Calculated properties

dissociation of adsorbed BHCl₂ into adsorbed BCl₂ and H on Ir(111)
functional: harmonic transition-state theory on optB88-vdW//rev-vdW-DF2
remark: the same calculation in rev-vdW-DF2 missed its lab check on barriers; the saddle is mainly another motion than the bond's breaking
log10 of the forward rate constant in s⁻¹ at 200 °C: 10.9
log10 of the forward rate constant in s⁻¹ at 300 °C: 11.3
log10 of the forward rate constant in s⁻¹ at 400 °C: 11.6
log10 of the reverse reaction rate per site in s⁻¹ at unit coverages and 300 °C: 4.6
log10 of the reactive sticking coefficient at 300 °C: 0.0

H loss from cyclo[C(CH₂CH₃)(O)CCHCHCH]* to the surface, giving cyclo[C(CH₂CH₃)(O)CCCHCH]* + H*, on Ru(101̄5)
functional: harmonic transition-state theory on r2SCAN+rVV10//rev-vdW-DF2
remark: the same calculation in rev-vdW-DF2 missed its lab check on barriers
log10 of the forward rate constant in s⁻¹ at 200 °C: 9.5
log10 of the forward rate constant in s⁻¹ at 300 °C: 10.2
log10 of the forward rate constant in s⁻¹ at 400 °C: 10.7
log10 of the reverse reaction rate per site in s⁻¹ at unit coverages and 300 °C: 6.5

reaction Mo(PhEt)2* + O* → Mo(PhEt)* + cyclo[C(CH2CH3)(O)CHCHCHCHCH]* on Mo(110), PhEt: ethylbenzene
functional: harmonic transition-state theory on r2SCAN+rVV10//rev-vdW-DF2
remark: the same calculation in rev-vdW-DF2 missed its lab check on barriers; the path may rise further; only an estimate, as no saddle converged
log10 of the forward reaction rate per site in s⁻¹ at unit coverages and 200 °C: -3.1
log10 of the forward reaction rate per site in s⁻¹ at unit coverages and 300 °C: -0.4
log10 of the forward reaction rate per site in s⁻¹ at unit coverages and 400 °C: 1.5
log10 of the reverse reaction rate per site in s⁻¹ at unit coverages and 300 °C: -14.8

dissociation of adsorbed CH₃CH₂CH₂CH₂ into adsorbed CH₃CH₂CHCH₂ and H on Rh(111)
functional: harmonic transition-state theory on rev-vdW-DF2
remark: this method missed its lab check on barriers
log10 of the forward rate constant in s⁻¹ at 200 °C: 10.9
log10 of the forward rate constant in s⁻¹ at 300 °C: 11.3
log10 of the forward rate constant in s⁻¹ at 400 °C: 11.6
log10 of the reverse reaction rate per site in s⁻¹ at unit coverages and 300 °C: 7.0

elementary step AlH(CH₃)F* + * → AlHF* + CH₃* on Al-terminated Al₃Ta(110)
functional: harmonic transition-state theory on rev-vdW-DF2
remark: this method missed its lab check on barriers
log10 of the forward rate constant in s⁻¹ at 200 °C: 4.1
log10 of the forward rate constant in s⁻¹ at 300 °C: 5.7
log10 of the forward rate constant in s⁻¹ at 400 °C: 6.8
log10 of the reverse reaction rate per site in s⁻¹ at unit coverages and 300 °C: 11.1
log10 of the reactive sticking coefficient at 300 °C: 0.0

reaction cyclo[C(CH3)(Si)CHCHCHCH]* → (MeCp)* + Si* on Si-terminated PtSi(011) (axes b < a < c)
functional: harmonic transition-state theory on RPBE//rev-vdW-DF2
log10 of the forward rate constant in s⁻¹ at 200 °C: 7.5
log10 of the forward rate constant in s⁻¹ at 300 °C: 8.8
log10 of the forward rate constant in s⁻¹ at 400 °C: 9.7
log10 of the reverse reaction rate per site in s⁻¹ at unit coverages and 300 °C: 7.8

reaction Ni(Me-amd)2* → Ni(Me-amd)* + Me-amd* on Al/Ni-terminated NiAl(110), Me-amd: N,N'-dimethylacetamidinate
functional: harmonic transition-state theory on r2SCAN+rVV10//rev-vdW-DF2
remark: the same calculation in rev-vdW-DF2 missed its lab check on barriers; the saddle has no imaginary mode on a rigid slab
log10 of the forward rate constant in s⁻¹ at 200 °C: 7.5
log10 of the forward rate constant in s⁻¹ at 300 °C: 8.4
log10 of the forward rate constant in s⁻¹ at 400 °C: 9.0
log10 of the reverse reaction rate per site in s⁻¹ at unit coverages and 300 °C: 8.0
log10 of the reactive sticking coefficient at 300 °C: 0.0

splitting of surface-bound CH₂NCH₂ into surface-bound CH₂NCH and one hydrogen adatom on the molybdenum/silicon-terminated (110) face of tetragonal MoSi₂
functional: harmonic transition-state theory on RPBE//rev-vdW-DF2
log10 of the forward rate constant in s⁻¹ at 200 °C: 8.1
log10 of the forward rate constant in s⁻¹ at 300 °C: 9.0
log10 of the forward rate constant in s⁻¹ at 400 °C: 9.7
log10 of the reverse reaction rate per site in s⁻¹ at unit coverages and 300 °C: 9.0